Computed values

Task: estimate the r²SCAN+rVV10 with HSE06 band edges result for I41/amd Mg2NF(001) on F-43m InSb(100).
Answer: valence offset (film less substrate) -1.80 eV and conduction offset (film less substrate) 1.78 eV

Q: What does r²SCAN+rVV10 with HSE06 band edges give for rhombohedral GeTe(112̄0)/Ca₂Nb₂O₇(110)?
A: The valence offset (film less substrate) is 2.51 eV and the conduction offset (film less substrate) is 0.293 eV.

Task: estimate the r²SCAN+rVV10 with HSE06 band edges result for Pm-3m TlBr(100) on I4/mmm Ba2ZrS4(001).
Answer: valence offset (film less substrate) -0.141 eV and conduction offset (film less substrate) 0.347 eV

Q: What does r²SCAN+rVV10 with HSE06 band edges give for I4/mmm Sr4As2O(001) on P63/mmc MoSe2(0001)?
A: The valence offset (film less substrate) is 0.847 eV and the conduction offset (film less substrate) is 1.19 eV.

Task: estimate the r²SCAN+rVV10 with HSE06 band edges result for Pnma MoO3(100) on F-43m ScNiSb(100).
Answer: valence offset (film less substrate) -2.79 eV and conduction offset (film less substrate) 0.0513 eV

Task: estimate the r²SCAN+rVV10 with HSE06 band edges result for AlF₃(0001)/hexagonal MoTe₂(0001).
Answer: valence offset (film less substrate) -9.37 eV and conduction offset (film less substrate) 0.167 eV

Q: What does r²SCAN+rVV10 with HSE06 band edges give for AlAs(110)/SrZrN₂(101̄4)?
A: The valence offset (film less substrate) is 0.249 eV and the conduction offset (film less substrate) is 1.08 eV.

Task: estimate the r²SCAN+rVV10 with HSE06 band edges result for PbS(100)/AgBr(100).
Answer: valence offset (film less substrate) 0.723 eV and conduction offset (film less substrate) -0.777 eV

Q: What does r²SCAN+rVV10 with HSE06 band edges give for YPtSb(100)/BaSnO₃(100)?
A: The valence offset (film less substrate) is 3.34 eV and the conduction offset (film less substrate) is 1.40 eV.

Q: What does r²SCAN+rVV10 with HSE06 band edges give for Fddd Sc2Se3(001) on F-43m BP(110)?
A: The valence offset (film less substrate) is -0.126 eV and the conduction offset (film less substrate) is -0.828 eV.

Task: estimate the r²SCAN+rVV10 with HSE06 band edges result for zinc-blende BN(100)/rhombohedral Al₂O₃(112̄3).
Answer: valence offset (film less substrate) 2.81 eV and conduction offset (film less substrate) 0.411 eV

Q: What does r²SCAN+rVV10 with HSE06 band edges give for F-43m TiCoSb(100) on C2/m Al2O3(100)?
A: The valence offset (film less substrate) is 3.64 eV and the conduction offset (film less substrate) is -1.60 eV.

Q: What does r²SCAN+rVV10 with HSE06 band edges give for Ta₃N₅(110)/Cu₂ZnSnS₄(100)?
A: The valence offset (film less substrate) is -0.795 eV and the conduction offset (film less substrate) is 0.111 eV.

Task: estimate the r²SCAN+rVV10 with HSE06 band edges result for cubic GaN(110)/Bi₂MoO₆(100).
Answer: valence offset (film less substrate) 1.32 eV and conduction offset (film less substrate) 1.28 eV

Task: estimate the r²SCAN+rVV10 with HSE06 band edges result for CsH(100)/BaS(100).
Answer: valence offset (film less substrate) -0.142 eV and conduction offset (film less substrate) 0.0141 eV

Task: estimate the r²SCAN+rVV10 with HSE06 band edges result for NaHF₂(011̄2)/MgS(100), lattice match 2.
Answer: valence offset (film less substrate) -5.89 eV and conduction offset (film less substrate) -0.313 eV

Task: estimate the r²SCAN+rVV10 with HSE06 band edges result for SnTe(111)/GaAs(111)A, lattice match 3.
Answer: valence offset (film less substrate) 0.403 eV and conduction offset (film less substrate) -0.648 eV

Q: What does r²SCAN+rVV10 with HSE06 band edges give for HfS₂(0001)/rhombohedral InSe(0001)?
A: The valence offset (film less substrate) is -0.870 eV and the conduction offset (film less substrate) is -0.148 eV.

Task: estimate the r²SCAN+rVV10 with HSE06 band edges result for Cu₃VS₄(110)/trigonal SiO₂(101̄0).
Answer: valence offset (film less substrate) 2.94 eV and conduction offset (film less substrate) -2.93 eV

Q: What does r²SCAN+rVV10 with HSE06 band edges give for Ba₄Ta₂O₉(101̄2)/MgF₂(110)?
A: The valence offset (film less substrate) is 4.50 eV and the conduction offset (film less substrate) is 0.467 eV.

Q: What does r²SCAN+rVV10 with HSE06 band edges give for InGaAs₂(112) [zincblende (110)]/BaSrTi₂O₆(100) [perovskite (110)]?
A: The valence offset (film less substrate) is 3.12 eV and the conduction offset (film less substrate) is 0.370 eV.

Task: estimate the r²SCAN+rVV10 with HSE06 band edges result for Fm-3m NiO(100) on Fd-3m Ge(100).
Answer: valence offset (film less substrate) -1.65 eV and conduction offset (film less substrate) 2.31 eV

Q: What does r²SCAN+rVV10 with HSE06 band edges give for CdZnTe₂(100) [zincblende (110)]/Ca₄Sb₂O(001)?
A: The valence offset (film less substrate) is -0.471 eV and the conduction offset (film less substrate) is -0.306 eV.

Task: estimate the r²SCAN+rVV10 with HSE06 band edges result for Sb₂S₃(100)/AlSb(110).
Answer: valence offset (film less substrate) -0.840 eV and conduction offset (film less substrate) -0.609 eV